Computed values

gaseous SiCp, name: (cyclopentadienyl)silicon by binary-encounter-Bethe (BEB) theory on G0W0 levels//ωB97X-D3(BJ) (remark: not checked against measurements) -> electron-impact ionisation rate coefficient for Maxwellian electrons at kT = 2 eV 1.8e-15 m³/s, electron-impact ionisation rate coefficient for Maxwellian electrons at kT = 3 eV 8.3e-15 m³/s, electron-impact ionisation rate coefficient for Maxwellian electrons at kT = 5 eV 3.6e-14 m³/s, electron-impact ionisation rate coefficient for Maxwellian electrons at kT = 10 eV 1.4e-13 m³/s
gaseous SnMe3(NMe2), name: (dimethylamido)trimethyltin by binary-encounter-Bethe (BEB) theory on G0W0 levels//ωB97X-D3(BJ) (remark: not checked against measurements) -> electron-impact ionisation rate coefficient for Maxwellian electrons at kT = 2 eV 7.7e-16 m³/s, electron-impact ionisation rate coefficient for Maxwellian electrons at kT = 3 eV 5.5e-15 m³/s, electron-impact ionisation rate coefficient for Maxwellian electrons at kT = 5 eV 3.3e-14 m³/s, electron-impact ionisation rate coefficient for Maxwellian electrons at kT = 10 eV 1.7e-13 m³/s
gaseous Os(OH)4, name: tetrahydroxoosmium by binary-encounter-Bethe (BEB) theory on G0W0 levels//ωB97X-D3(BJ) (remark: not checked against measurements; a ground state's spin is unsure) -> electron-impact ionisation rate coefficient for Maxwellian electrons at kT = 2 eV 3.4e-16 m³/s, electron-impact ionisation rate coefficient for Maxwellian electrons at kT = 3 eV 2.7e-15 m³/s, electron-impact ionisation rate coefficient for Maxwellian electrons at kT = 5 eV 1.8e-14 m³/s, electron-impact ionisation rate coefficient for Maxwellian electrons at kT = 10 eV 9.2e-14 m³/s
gaseous IF, name: iodine monofluoride by binary-encounter-Bethe (BEB) theory on G0W0 levels//ωB97X-D3(BJ) (remark: not checked against measurements) -> electron-impact ionisation rate coefficient for Maxwellian electrons at kT = 2 eV 1.7e-16 m³/s, electron-impact ionisation rate coefficient for Maxwellian electrons at kT = 3 eV 1.4e-15 m³/s, electron-impact ionisation rate coefficient for Maxwellian electrons at kT = 5 eV 8.8e-15 m³/s, electron-impact ionisation rate coefficient for Maxwellian electrons at kT = 10 eV 4.3e-14 m³/s
gaseous TeHMe, name: hydrido(methyl)tellurium by binary-encounter-Bethe (BEB) theory on G0W0 levels//ωB97X-D3(BJ) (remark: not checked against measurements) -> electron-impact ionisation rate coefficient for Maxwellian electrons at kT = 2 eV 7.4e-16 m³/s, electron-impact ionisation rate coefficient for Maxwellian electrons at kT = 3 eV 4.3e-15 m³/s, electron-impact ionisation rate coefficient for Maxwellian electrons at kT = 5 eV 2.1e-14 m³/s, electron-impact ionisation rate coefficient for Maxwellian electrons at kT = 10 eV 8.6e-14 m³/s
gaseous GeF2I2, name: difluorodiiodogermane by binary-encounter-Bethe (BEB) theory on G0W0 levels//ωB97X-D3(BJ) (remark: not checked against measurements) -> electron-impact ionisation rate coefficient for Maxwellian electrons at kT = 2 eV 4.2e-16 m³/s, electron-impact ionisation rate coefficient for Maxwellian electrons at kT = 3 eV 3.5e-15 m³/s, electron-impact ionisation rate coefficient for Maxwellian electrons at kT = 5 eV 2.3e-14 m³/s, electron-impact ionisation rate coefficient for Maxwellian electrons at kT = 10 eV 1.1e-13 m³/s
gaseous AsH2Me, name: methylarsine by binary-encounter-Bethe (BEB) theory on G0W0 levels//ωB97X-D3(BJ) (remark: not checked against measurements) -> electron-impact ionisation rate coefficient for Maxwellian electrons at kT = 2 eV 2.7e-16 m³/s, electron-impact ionisation rate coefficient for Maxwellian electrons at kT = 3 eV 2.1e-15 m³/s, electron-impact ionisation rate coefficient for Maxwellian electrons at kT = 5 eV 1.3e-14 m³/s, electron-impact ionisation rate coefficient for Maxwellian electrons at kT = 10 eV 6.5e-14 m³/s
gaseous Mg(NHMe)2, name: bis(methylamido)magnesium by binary-encounter-Bethe (BEB) theory on G0W0 levels//ωB97X-D3(BJ) (remark: not checked against measurements) -> electron-impact ionisation rate coefficient for Maxwellian electrons at kT = 2 eV 8.3e-16 m³/s, electron-impact ionisation rate coefficient for Maxwellian electrons at kT = 3 eV 5e-15 m³/s, electron-impact ionisation rate coefficient for Maxwellian electrons at kT = 5 eV 2.6e-14 m³/s, electron-impact ionisation rate coefficient for Maxwellian electrons at kT = 10 eV 1.2e-13 m³/s
gaseous NbH, name: niobium monohydride by binary-encounter-Bethe (BEB) theory on G0W0 levels//ωB97X-D3(BJ) (remark: not checked against measurements) -> electron-impact ionisation rate coefficient for Maxwellian electrons at kT = 2 eV 1.5e-15 m³/s, electron-impact ionisation rate coefficient for Maxwellian electrons at kT = 3 eV 7e-15 m³/s, electron-impact ionisation rate coefficient for Maxwellian electrons at kT = 5 eV 2.8e-14 m³/s, electron-impact ionisation rate coefficient for Maxwellian electrons at kT = 10 eV 9.2e-14 m³/s
gaseous AlMe2(NC4H8), name: dimethyl(pyrrolidino)aluminium by binary-encounter-Bethe (BEB) theory on G0W0 levels//ωB97X-D3(BJ) (remark: not checked against measurements) -> electron-impact ionisation rate coefficient for Maxwellian electrons at kT = 2 eV 6.8e-16 m³/s, electron-impact ionisation rate coefficient for Maxwellian electrons at kT = 3 eV 5.2e-15 m³/s, electron-impact ionisation rate coefficient for Maxwellian electrons at kT = 5 eV 3.3e-14 m³/s, electron-impact ionisation rate coefficient for Maxwellian electrons at kT = 10 eV 1.7e-13 m³/s
gaseous FeCpEt(CO), name: carbonyl(cyclopentadienyl)(ethyl)iron by binary-encounter-Bethe (BEB) theory on G0W0 levels//ωB97X-D3(BJ) (remark: not checked against measurements; a ground state's spin is unsure) -> electron-impact ionisation rate coefficient for Maxwellian electrons at kT = 2 eV 1.1e-15 m³/s, electron-impact ionisation rate coefficient for Maxwellian electrons at kT = 3 eV 6.7e-15 m³/s, electron-impact ionisation rate coefficient for Maxwellian electrons at kT = 5 eV 3.6e-14 m³/s, electron-impact ionisation rate coefficient for Maxwellian electrons at kT = 10 eV 1.7e-13 m³/s
gaseous GeMe3(NiPr2), name: (diisopropylamino)trimethylgermane by binary-encounter-Bethe (BEB) theory on Hartree-Fock orbitals with an ωB97M-V threshold (remark: not checked against measurements) -> electron-impact ionisation rate coefficient for Maxwellian electrons at kT = 2 eV 8.5e-16 m³/s, electron-impact ionisation rate coefficient for Maxwellian electrons at kT = 3 eV 5.9e-15 m³/s, electron-impact ionisation rate coefficient for Maxwellian electrons at kT = 5 eV 3.7e-14 m³/s, electron-impact ionisation rate coefficient for Maxwellian electrons at kT = 10 eV 2e-13 m³/s
gaseous AsI, name: arsenic monoiodide by binary-encounter-Bethe (BEB) theory on G0W0 levels//ωB97X-D3(BJ) (remark: not checked against measurements) -> electron-impact ionisation rate coefficient for Maxwellian electrons at kT = 2 eV 6.9e-16 m³/s, electron-impact ionisation rate coefficient for Maxwellian electrons at kT = 3 eV 4.5e-15 m³/s, electron-impact ionisation rate coefficient for Maxwellian electrons at kT = 5 eV 2.3e-14 m³/s, electron-impact ionisation rate coefficient for Maxwellian electrons at kT = 10 eV 9.6e-14 m³/s
gaseous Sc(OH)2, name: dihydroxoscandium by binary-encounter-Bethe (BEB) theory on G0W0 levels//ωB97X-D3(BJ) (remark: not checked against measurements) -> electron-impact ionisation rate coefficient for Maxwellian electrons at kT = 2 eV 1.1e-15 m³/s, electron-impact ionisation rate coefficient for Maxwellian electrons at kT = 3 eV 4.8e-15 m³/s, electron-impact ionisation rate coefficient for Maxwellian electrons at kT = 5 eV 1.9e-14 m³/s, electron-impact ionisation rate coefficient for Maxwellian electrons at kT = 10 eV 7.3e-14 m³/s
gaseous InFBr2, name: dibromofluoroindium by binary-encounter-Bethe (BEB) theory on G0W0 levels//ωB97X-D3(BJ) (remark: not checked against measurements) -> electron-impact ionisation rate coefficient for Maxwellian electrons at kT = 2 eV 2.6e-16 m³/s, electron-impact ionisation rate coefficient for Maxwellian electrons at kT = 3 eV 2.5e-15 m³/s, electron-impact ionisation rate coefficient for Maxwellian electrons at kT = 5 eV 1.7e-14 m³/s, electron-impact ionisation rate coefficient for Maxwellian electrons at kT = 10 eV 8.9e-14 m³/s
gaseous Sn(acac)2, name: bis(acetylacetonato)tin by binary-encounter-Bethe (BEB) theory on G0W0 levels//ωB97X-D3(BJ) (remark: not checked against measurements) -> electron-impact ionisation rate coefficient for Maxwellian electrons at kT = 2 eV 1.1e-15 m³/s, electron-impact ionisation rate coefficient for Maxwellian electrons at kT = 3 eV 8.1e-15 m³/s, electron-impact ionisation rate coefficient for Maxwellian electrons at kT = 5 eV 4.9e-14 m³/s, electron-impact ionisation rate coefficient for Maxwellian electrons at kT = 10 eV 2.5e-13 m³/s
gaseous ZrCl3(acac), name: (acetylacetonato)trichlorozirconium by binary-encounter-Bethe (BEB) theory on G0W0 levels//ωB97X-D3(BJ) (remark: not checked against measurements) -> electron-impact ionisation rate coefficient for Maxwellian electrons at kT = 2 eV 6e-16 m³/s, electron-impact ionisation rate coefficient for Maxwellian electrons at kT = 3 eV 5.4e-15 m³/s, electron-impact ionisation rate coefficient for Maxwellian electrons at kT = 5 eV 3.8e-14 m³/s, electron-impact ionisation rate coefficient for Maxwellian electrons at kT = 10 eV 2e-13 m³/s
gaseous Si(SiCl3)Cl2, name: dichloro(trichlorosilyl)silicon by binary-encounter-Bethe (BEB) theory on G0W0 levels//ωB97X-D3(BJ) (remark: not checked against measurements) -> electron-impact ionisation rate coefficient for Maxwellian electrons at kT = 2 eV 4.6e-16 m³/s, electron-impact ionisation rate coefficient for Maxwellian electrons at kT = 3 eV 4.2e-15 m³/s, electron-impact ionisation rate coefficient for Maxwellian electrons at kT = 5 eV 3e-14 m³/s, electron-impact ionisation rate coefficient for Maxwellian electrons at kT = 10 eV 1.6e-13 m³/s
gaseous V(O)Me3, name: trimethyloxovanadium by binary-encounter-Bethe (BEB) theory on Hartree-Fock orbitals with an ωB97M-V threshold (remark: not checked against measurements) -> electron-impact ionisation rate coefficient for Maxwellian electrons at kT = 2 eV 2.2e-16 m³/s, electron-impact ionisation rate coefficient for Maxwellian electrons at kT = 3 eV 2.1e-15 m³/s, electron-impact ionisation rate coefficient for Maxwellian electrons at kT = 5 eV 1.5e-14 m³/s
gaseous ReO2Cl, name: chlorodioxorhenium by binary-encounter-Bethe (BEB) theory on G0W0 levels//ωB97X-D3(BJ) (remark: not checked against measurements) -> electron-impact ionisation rate coefficient for Maxwellian electrons at kT = 2 eV 1.9e-16 m³/s, electron-impact ionisation rate coefficient for Maxwellian electrons at kT = 3 eV 1.7e-15 m³/s, electron-impact ionisation rate coefficient for Maxwellian electrons at kT = 5 eV 1.2e-14 m³/s, electron-impact ionisation rate coefficient for Maxwellian electrons at kT = 10 eV 6.8e-14 m³/s
gaseous GaMe2(SH), name: dimethyl(sulfanyl)gallium by binary-encounter-Bethe (BEB) theory on G0W0 levels//ωB97X-D3(BJ) (remark: not checked against measurements) -> electron-impact ionisation rate coefficient for Maxwellian electrons at kT = 2 eV 4.3e-16 m³/s, electron-impact ionisation rate coefficient for Maxwellian electrons at kT = 3 eV 3.4e-15 m³/s, electron-impact ionisation rate coefficient for Maxwellian electrons at kT = 5 eV 2.1e-14 m³/s, electron-impact ionisation rate coefficient for Maxwellian electrons at kT = 10 eV 1e-13 m³/s
gaseous TMDSO, name: 1,1,3,3-tetramethyldisiloxane by binary-encounter-Bethe (BEB) theory on G0W0 levels//ωB97X-D3(BJ) (remark: not checked against measurements) -> electron-impact ionisation rate coefficient for Maxwellian electrons at kT = 2 eV 3.5e-16 m³/s, electron-impact ionisation rate coefficient for Maxwellian electrons at kT = 3 eV 3.4e-15 m³/s, electron-impact ionisation rate coefficient for Maxwellian electrons at kT = 5 eV 2.6e-14 m³/s, electron-impact ionisation rate coefficient for Maxwellian electrons at kT = 10 eV 1.4e-13 m³/s
gaseous SiF3(OPh), name: trifluoro(phenoxy)silane by binary-encounter-Bethe (BEB) theory on G0W0 levels//ωB97X-D3(BJ) (remark: not checked against measurements) -> electron-impact ionisation rate coefficient for Maxwellian electrons at kT = 2 eV 4e-16 m³/s, electron-impact ionisation rate coefficient for Maxwellian electrons at kT = 3 eV 3.1e-15 m³/s, electron-impact ionisation rate coefficient for Maxwellian electrons at kT = 5 eV 2.1e-14 m³/s, electron-impact ionisation rate coefficient for Maxwellian electrons at kT = 10 eV 1.2e-13 m³/s
gaseous SeCl3, name: selenium trichloride by binary-encounter-Bethe (BEB) theory on G0W0 levels//ωB97X-D3(BJ) (remark: not checked against measurements) -> electron-impact ionisation rate coefficient for Maxwellian electrons at kT = 2 eV 3.4e-16 m³/s, electron-impact ionisation rate coefficient for Maxwellian electrons at kT = 3 eV 3.1e-15 m³/s, electron-impact ionisation rate coefficient for Maxwellian electrons at kT = 5 eV 2.1e-14 m³/s, electron-impact ionisation rate coefficient for Maxwellian electrons at kT = 10 eV 1.1e-13 m³/s
gaseous RhCl2, name: rhodium dichloride by binary-encounter-Bethe (BEB) theory on G0W0 levels//ωB97X-D3(BJ) (remark: not checked against measurements) -> electron-impact ionisation rate coefficient for Maxwellian electrons at kT = 2 eV 2.8e-16 m³/s, electron-impact ionisation rate coefficient for Maxwellian electrons at kT = 3 eV 2.6e-15 m³/s, electron-impact ionisation rate coefficient for Maxwellian electrons at kT = 5 eV 1.8e-14 m³/s, electron-impact ionisation rate coefficient for Maxwellian electrons at kT = 10 eV 9.1e-14 m³/s
gaseous InHFCl, name: chlorofluorohydridoindium by binary-encounter-Bethe (BEB) theory on G0W0 levels//ωB97X-D3(BJ) (remark: not checked against measurements) -> electron-impact ionisation rate coefficient for Maxwellian electrons at kT = 2 eV 1.2e-16 m³/s, electron-impact ionisation rate coefficient for Maxwellian electrons at kT = 3 eV 1.2e-15 m³/s, electron-impact ionisation rate coefficient for Maxwellian electrons at kT = 5 eV 9.4e-15 m³/s, electron-impact ionisation rate coefficient for Maxwellian electrons at kT = 10 eV 5.4e-14 m³/s
gaseous GeMe2(OH)2, name: dihydroxydimethylgermane by binary-encounter-Bethe (BEB) theory on G0W0 levels//ωB97X-D3(BJ) (remark: not checked against measurements) -> electron-impact ionisation rate coefficient for Maxwellian electrons at kT = 2 eV 1.8e-16 m³/s, electron-impact ionisation rate coefficient for Maxwellian electrons at kT = 3 eV 1.9e-15 m³/s, electron-impact ionisation rate coefficient for Maxwellian electrons at kT = 5 eV 1.5e-14 m³/s, electron-impact ionisation rate coefficient for Maxwellian electrons at kT = 10 eV 8.5e-14 m³/s
gaseous SiH2Cl2, name: dichlorosilane (DCS) by binary-encounter-Bethe (BEB) theory on G0W0 levels//ωB97X-D3(BJ) (remark: not checked against measurements) -> electron-impact ionisation rate coefficient for Maxwellian electrons at kT = 2 eV 1.5e-16 m³/s, electron-impact ionisation rate coefficient for Maxwellian electrons at kT = 3 eV 1.6e-15 m³/s, electron-impact ionisation rate coefficient for Maxwellian electrons at kT = 5 eV 1.3e-14 m³/s, electron-impact ionisation rate coefficient for Maxwellian electrons at kT = 10 eV 7.2e-14 m³/s
gaseous IrO2F2, name: difluorodioxoiridium by binary-encounter-Bethe (BEB) theory on G0W0 levels//ωB97X-D3(BJ) (remark: not checked against measurements) -> electron-impact ionisation rate coefficient for Maxwellian electrons at kT = 2 eV 7.1e-17 m³/s, electron-impact ionisation rate coefficient for Maxwellian electrons at kT = 3 eV 8.2e-16 m³/s, electron-impact ionisation rate coefficient for Maxwellian electrons at kT = 5 eV 7.3e-15 m³/s, electron-impact ionisation rate coefficient for Maxwellian electrons at kT = 10 eV 5e-14 m³/s
gaseous MgCl(NHMe), name: chloro(methylamido)magnesium by binary-encounter-Bethe (BEB) theory on G0W0 levels//ωB97X-D3(BJ) (remark: not checked against measurements) -> electron-impact ionisation rate coefficient for Maxwellian electrons at kT = 2 eV 4.5e-16 m³/s, electron-impact ionisation rate coefficient for Maxwellian electrons at kT = 3 eV 3.3e-15 m³/s, electron-impact ionisation rate coefficient for Maxwellian electrons at kT = 5 eV 2e-14 m³/s, electron-impact ionisation rate coefficient for Maxwellian electrons at kT = 10 eV 9.4e-14 m³/s
gaseous GaCl3(OMe2), name: trichloro(dimethyl ether)gallium by binary-encounter-Bethe (BEB) theory on G0W0 levels//ωB97X-D3(BJ) (remark: not checked against measurements) -> electron-impact ionisation rate coefficient for Maxwellian electrons at kT = 2 eV 3.4e-16 m³/s, electron-impact ionisation rate coefficient for Maxwellian electrons at kT = 3 eV 3.4e-15 m³/s, electron-impact ionisation rate coefficient for Maxwellian electrons at kT = 5 eV 2.5e-14 m³/s, electron-impact ionisation rate coefficient for Maxwellian electrons at kT = 10 eV 1.3e-13 m³/s
gaseous NbCl4(OiPr), name: tetrachloro(isopropoxo)niobium by binary-encounter-Bethe (BEB) theory on Hartree-Fock orbitals with an ωB97M-V threshold (remark: not checked against measurements) -> electron-impact ionisation rate coefficient for Maxwellian electrons at kT = 2 eV 2.9e-16 m³/s, electron-impact ionisation rate coefficient for Maxwellian electrons at kT = 3 eV 3.1e-15 m³/s, electron-impact ionisation rate coefficient for Maxwellian electrons at kT = 5 eV 2.5e-14 m³/s, electron-impact ionisation rate coefficient for Maxwellian electrons at kT = 10 eV 1.5e-13 m³/s